Formula, Symmetry, Case, Method, Remark, Result
strontium hexaboride, Pm-3m, "neutral B-site vacancy (VB), 56-atom supercell", r2SCAN+rVV10, "doubtful: the moment doesn't fit the electron count, so bands are partly filled on this k-mesh", cell spin magnetic moment 1.1 μB; largest local spin magnetic moment μ_spin 0.272 μB
Al2In2Sb3N, Cmm2, -, DFT (PBEsol), -, formation energy per atom -0.03 eV atom⁻¹
B2 CoFe(110) surface, Pm-3m, 4.0 Å thick layer, DFT (PBE), doubtful, electronic density of states at the Fermi level N(E_F) 0.742 states/eV per atom
KAgIn2S4, I-4, "Cl substituting for S, 6.25% Cl", DFT (PBE), -, unit-cell edge length a 6.664 Å; unit cell dimension c 10.19 Å; average bond length at the dopant site (3 nearest neighbors) 2.817 Å; lattice volume change on a per-atom basis 0.935 %
ordered NaTa0.5Nb0.5O3, R3, -, MACE-MPA-0 (machine-learned potential), -, bulk elastic modulus 111 GPa
PdAu2AgCu2Sn2, Pm, -, DFT (PBE), -, formation energy per atom -0.12 eV atom⁻¹
RbAgHfTe3, P21/m, "(010) surface, 4.2 Å film", DFT (PBE), doubtful: it includes the strain energy of another functional's geometry, surface energy 0.16 J/m^2
Mg2Cd2ZnHgTe6, C2, "In dopant on a Cd site (InCd) (site 2 of 2), x_In = 25%", r2SCAN meta-GGA, -, computed largest energy gap near the Fermi level 1.057 eV; computed energy of the lowest unoccupied state relative to the highest occupied state 0.000 eV
ordered Ga0.4Al0.6P, Cm, "neutral Ga-site vacancy (VGa) (site 1 of 2), 30-atom supercell", r2SCAN+D3(BJ), -, cell spin magnetic moment 3 μB; largest local spin magnetic moment μ_spin 0.252 μB
ordered Hf0.5Ti0.5O2(100) surface, I-4m2, 3.9 Å thick layer, DFT (PBE), -, valence band maximum below the vacuum level 7.22 eV
ordered Hf0.75Zr0.25O2, I-42m, "neutral Hf-site vacancy (VHf) (site 1 of 2), supercell size: 24 atoms, reference: pure elements", PET-OMat-S+D3(BJ) (machine-learned potential), -, formation energy 16.69 eV
WMoO6, Pm, "sheet, 1 layer", rev-vdW-DF2, -, formation energy per atom -2.12 eV atom⁻¹
nickel(II) bromide, R-3m, "atomically thin sheet, N = 3 layers", DFT-LDA, -, cleavage energy 0.22 J/m^2
Hf2NbTi5Si8 (hafnium niobium titanium silicide), Pmm2, -, DFT (PBEsol), -, electronic density of states near the Fermi level (within about 0.4 eV) 0.576 states/eV per atom
K2As2SnS6, P-3, -, DFT-LDA, -, hole effective mass m_h* harmonically averaged over directions 1.065 m_0
MoSiO4, Cmmm, "F dopant on an O site (FO) (next to 1 Si), x_F = 25%", DFT (PBE), -, electronic density of states near the Fermi level (within about 0.4 eV) 0.389 states/eV per atom